Calculated properties

LAK on r²SCAN geometries run on amorphous phase of In-Ga-Zn-O with 1:3:6 cation stoichiometry, H atom (neighbours Ga at 1.69 Å (which has 3 O), Zn at 1.76 Å (3 O); nearest O at 2.62 and 2.73 Å) at an O vacancy holding one H (charge 0; as H on metal; the missing O was bonded to 1 In, 1 Ga and 2 Zn; nearest metals Ga at 1.9 Å, Zn at 2.0 Å, Zn at 2.3 Å, In at 2.8 Å and Ga at 3.6 Å) (remark: not checked against measurements; a learned potential made the glass; it may ionize in a larger cell; this form is never the stable one in HSE06) finished: isotropic ¹H hyperfine coupling = 14.6 MHz, principal ¹H hyperfine value (smallest in size) = 12.1 MHz, principal ¹H hyperfine value (middle in size) = 12.4 MHz, principal ¹H hyperfine value (largest in size) = 19.2 MHz
HSE06 on r²SCAN geometries run on amorphous Ga-Zn-O with Ga:Zn = 1:2, H atom (neighbours Ga at 1.68 Å (which has 4 O), Zn at 1.93 Å (3 O); nearest O at 2.60 and 2.66 Å) at an O vacancy holding one H (charge 0; as H on metal; the missing O was bonded to 1 Ga and 3 Zn; nearest metals Ga at 2.0 Å, Zn at 2.0 Å, Zn at 2.5 Å, Zn at 2.5 Å and Zn at 2.8 Å) (remark: not checked against measurements; a learned potential made the glass; this form is never the stable one in HSE06) finished: isotropic ¹H hyperfine coupling = 40.1 MHz, principal ¹H hyperfine value (smallest in size) = 36.5 MHz, principal ¹H hyperfine value (middle in size) = 38.0 MHz, principal ¹H hyperfine value (largest in size) = 45.8 MHz
LAK on r²SCAN geometries run on a-InGaZnO4 (low density, 4.75 g/cc), H atom (neighbours Zn at 1.77 Å (which has 3 O), In at 1.88 Å (4 O); nearest O at 2.80 and 2.83 Å) at an O vacancy with one H 3.1 Å away (charge 0; as H on metal; the missing O was bonded to 1 In, 1 Ga and 1 Zn; the metals nearest to the vacant site are In at 1.7 Å, Zn at 2.2 Å, Zn at 3.2 Å, In at 3.4 Å and Ga at 3.4 Å) (remark: not checked against measurements; a learned potential made the glass; this form is never the stable one in HSE06) finished: isotropic ¹H hyperfine coupling = 25.2 MHz, principal ¹H hyperfine value (smallest in size) = 23.6 MHz, principal ¹H hyperfine value (middle in size) = 24.2 MHz, principal ¹H hyperfine value (largest in size) = 27.8 MHz
LAK on r²SCAN geometries run on amorphous In-Zn-O with In:Zn = 5:1, H that isn't a hydroxyl's at interstitial H (charge 0; with a neutral H atom or a hole on O) (remark: a learned potential made the glass; such forms are almost never the stable ones; most sites ionize in HSE06) finished: isotropic ¹H hyperfine coupling (mean over 4 sites) = 813 MHz, isotropic ¹H hyperfine coupling (lowest of 4 sites) = 613 MHz, isotropic ¹H hyperfine coupling (highest of 4 sites) = 1115 MHz, scatter (1σ) of the isotropic ¹H hyperfine coupling (over 4 sites) = 218 MHz
LAK on r²SCAN geometries run on amorphous In-Ga-O with In:Ga = 1:2, H atom (neighbours In at 1.87 Å (which has 5 O), In at 1.96 Å (6 O); nearest O at 2.39 and 2.44 Å) at an O vacancy with one H 2.5 Å away (charge 0; as H on metal; the missing O was bonded to 1 In and 3 Ga; the metals nearest to the vacant site are Ga at 1.8 Å, Ga at 2.0 Å, Ga at 2.3 Å, In at 2.6 Å and Ga at 3.2 Å) (remark: not checked against measurements; a learned potential made the glass; this form is never the stable one in HSE06) finished: isotropic ¹H hyperfine coupling = 46.6 MHz, principal ¹H hyperfine value (smallest in size) = 44.0 MHz, principal ¹H hyperfine value (middle in size) = 44.6 MHz, principal ¹H hyperfine value (largest in size) = 51.3 MHz
LAK on r²SCAN geometries run on amorphous Ga-Zn oxide (Ga:Zn = 1:1), H atom (neighbours Ga at 1.63 Å (which has 3 O), Ga at 2.03 Å (3 O); nearest O at 2.85 and 2.93 Å) at an O vacancy holding one H (charge 0; as H on metal; the missing O was bonded to 3 Ga; nearest metals Ga at 1.9 Å, Ga at 2.0 Å, Ga at 2.4 Å, Zn at 2.9 Å and Zn at 3.4 Å) (remark: not checked against measurements; a learned potential made the glass; it may ionize in a larger cell; this form is never the stable one in HSE06) finished: isotropic ¹H hyperfine coupling = -57.5 MHz, principal ¹H hyperfine value (smallest in size) = -24.8 MHz, principal ¹H hyperfine value (middle in size) = -73.7 MHz, principal ¹H hyperfine value (largest in size) = -74.0 MHz